First-principles data

atomic O adsorbed on α-quartz SiO2(0001) with 9.7 geminal silanols per nm² (adsorbate surface density 0.70 × 10¹⁸ m⁻²) was studied in RPBE-D3//r2SCAN+rVV10 (remark: the same calculation in r2SCAN+rVV10 missed its lab check; at best metastable, as a reacted form is lower in r2SCAN+rVV10; a bond of the surface opens), where its adsorption energy, defined as E(adsorbate/surface) − E(surface) − E(free adsorbate) equals -1.07 eV and its adsorption energy per half O$_2$ molecule consumed, free O$_2$ as reference equals 1.82 eV.
Pt(MeCp)Me3 adsorbed on Si(100)-(2×1), with one Cl on each dimer atom (molecularly adsorbed at 0.85 per nm²) was studied in r2SCAN+rVV10 (remark: not checked against measurements), where its adsorption energy, defined as E(adsorbate/surface) − E(surface) − E(free adsorbate) equals -0.52 eV.